Q: What does PBEsol give for a Ti-on-Ta substitution (Ti$_{Ta}$) in FeTa$_3$ [Pm$\bar{3}$n] (on 1 of 24 sublattice sites)?
A: The density of electronic states g(E) within roughly 0.4 eV on either side of the Fermi level is 0.778 states/eV per atom.

Q: What does PBEsol give for the (110) MgC$_2$ surface [P4$_2$/mnm] (11.1-Å-thick slab)?
A: The IP is 6.30 eV.

Task: estimate the HSE06 result for the neutral Zr vacancy (V$_{Zr}$) (17-fold site) in Pb$_3$Zr$_5$O [P6$_3$/mcm] (calculated in a cell of 36 atoms).
Answer: density of electronic states g(E) within roughly 0.4 eV on either side of the Fermi level 0.409 states/eV per atom

Task: estimate the PBEsol result for Zn$_2$PdNi$_{11}$Mo$_2$ [I4/mmm].
Answer: cell volume per atom 11.5 Å3/atom

Q: What does r²SCAN give for a neutral N vacancy (next to 3 In, 2 Sc and 1 Y) in YScIn2N4 [P2/m] (32-atom cell) (remark: doubtful)?
A: The net magnetic moment of the simulation cell (spin only) is 0.333 Bohr magnetons and the highest spin magnetic moment among all atomic sites is 0.034 Bohr magnetons.

Q: What does SCAN+rVV10 give for P substituting for S (site 3 of 3) in CdHg2S3 [Cc] (1 in 18) (remark: doubtful: it includes the strain energy of another functional's geometry)?
A: The energy of substitution is 1.59 eV.

Task: estimate the PBEsol result for the (100) Rh$_7$Nb$_3$ surface [C2/m] (20.6-Å-thick slab).
Answer: density of electronic states g(E) within roughly 0.2 eV on either side of the Fermi level 0.708 states/eV per atom

Task: estimate the HSEsol result for the (010) NiCu$_2$O$_3$ surface [Pmmn] (4.7-Å-thick slab) (remark: not the ground state; doubtful).
Answer: workfunction 4.70 eV

Task: estimate the PET-MAD-S 1.6 (machine-learned potential) result for GaCu$_4$Y$_5$ [P4/mmm].
Answer: frequency of the lowest Γ-point optical mode (negative values denote imaginary frequencies) 40.05 cm^-1

Q: What does PBEsol give for Ni$_3$Ge$_4$ [C2/m]?
A: The bulk modulus B$_0$ is 145 GPa.

Task: estimate the Hartree-Fock result for an Au-on-In substitution (Au$_{In}$) in delafossite InCuO$_2$ (on 1 of 7 sublattice sites).
Answer: calculated maximum gap around the Fermi energy 9.508 eV and calculated energy separation between the highest filled and lowest empty states 9.508 eV

Q: What does HSE06 give for the (100) surface of U2W [I4/mmm] (8.5 Å film)?
A: The workfunction is 3.18 eV.

Q: What does TM give for GaInCu$_6$Au$_8$ [Cmmm]?
A: The density of electronic states g(E) within roughly 0.4 eV on either side of the Fermi level is 0.307 states/eV per atom.

Task: estimate the r²SCAN result for LiCsTeCl$_6$ [P312].
Answer: elastic stiffness coefficient c$_{44}$ 5.40 GPa, ν$_{VRH}$ 0.343, longitudinal wave velocity of the polycrystalline aggregate 2.821 km s⁻¹, aggregate shear-wave velocity V$_S$ 1.379 km s⁻¹ and elastic Debye temperature θ$_D$ 143.6 K

Q: What does MACE-MPA-0 (machine-learned potential) give for Ba substituting for Rb in RbNa2Au3Bi2 [R-3m] (1 in 4)?
A: The energy of substitution is -1.17 eV.

Task: estimate the WC result for a Co-on-Ni substitution (Co$_{Ni}$) (site 4 of 5) in Zn$_3$Ni$_{12}$W [P4/mmm] (with 8.33% cobalt).
Answer: density of electronic states g(E) within roughly 0.4 eV on either side of the Fermi level 1.057 states/eV per atom, spin polarization near the Fermi level -30.68 %, net magnetic moment of the simulation cell (spin only) 3.371 Bohr magnetons and highest spin magnetic moment among all atomic sites 0.524 Bohr magnetons

Q: What does DD-r²SCANH give for an Au-on-vanadium substitution (Au$_{V}$) in V$_2$Ca$_3$O$_8$ [C2/m] (on 1 of 8 sublattice sites)?
A: The calculated energy separation between the highest filled and lowest empty states is 3.097 eV, the net magnetic moment of the simulation cell (spin only) is 2 Bohr magnetons and the highest spin magnetic moment among all atomic sites is 0.766 Bohr magnetons.

Q: What does r²SCAN give for SnAg$_2$FCl$_5$ [I4mm] (remark: doubtful: it relaxed to a cell whose proportions differ from the given one's by over 8%)?
A: The electron effective mass is 0.44 m₀.

Q: What does rVV10 give for the neutral Te vacancy (V$_{Te}$) in Zr$_3$SSe$_4$Te [P3m1] (36-atom simulation cell, with respect to the elemental phases)?
A: The E$_f$ is 2.62 eV.

Task: estimate the LDA result for TiZrHf$_2$Ge$_4$O$_{16}$ [Pmm2].
Answer: calculated bandgap energy 1.49 eV

Task: estimate the r²SCAN result for the (100) surface of Fe3Pt4Ni2 [C2/m] (7.8 Å film).
Answer: density of electronic states g(E) within roughly 0.2 eV on either side of the Fermi level 0.684 states/eV per atom

Task: estimate the MS1 result for TaMo$_2$TiS$_8$ [P$\bar{6}$m2] (remark: doubtful: it includes the strain energy of another functional's geometry).
Answer: enthalpy of formation -0.95 eV per atom

Task: estimate the r²SCAN result for a Sb-on-Sn substitution (Sb$_{Sn}$) in Sn$_2$Pd$_4$ScY [R$\bar{3}$m] (on 1 of 8 sublattice sites).
Answer: energy of substitution -0.05 eV

Q: What does rVV10 give for a sheet of Li2ReBr6 [P-31m] (1 layer) (remark: not the ground state)?
A: The highest spin magnetic moment among all atomic sites is 2.133 Bohr magnetons.

Q: What does OFR2 give for HfBe$_2$ [Cmmm]?
A: The calculated bandgap energy is 0.00 eV.

Task: estimate the r²SCAN result for the (001) VNbB surface [I4/mmm] (13.0-Å-thick slab).
Answer: calculated bandgap energy 0.00 eV

Task: estimate the PBEsol+DMFT result for CrSbSe [P213].
Answer: calculated bandgap energy 0.63 eV

Q: What does r²SCAN+SOC give for the (110) AlLa$_2$Mg surface [Fm$\bar{3}$m] (8.1-Å-thick slab)?
A: The workfunction is 3.31 eV.

Task: estimate the r²SCAN+SOC result for the neutral Zn vacancy (V$_{Zn}$) (site 3 of 3) in AlZn$_4$Au$_3$Ca$_2$ [P$\bar{4}$m2] (calculated in a cell of 30 atoms).
Answer: density of electronic states g(E) within roughly 0.4 eV on either side of the Fermi level 0.395 states/eV per atom

Q: What does PET-OMat-S (machine-learned potential) give for the (11-20) surface of Ta2NbCN2 [P3m1] (8.9 Å film)?
A: The surface formation energy is 2.65 J m-2.

Q: What does PBEsol give for the (110) surface of MgSc2Co [P4/mmm] (8.8 Å film)?
A: The magnetic moment per atom is 0.00 μ_B/atom.

Q: What does PBEsol give for CoNi [Pnma]?
A: The cell volume per atom is 10.4 Å3/atom.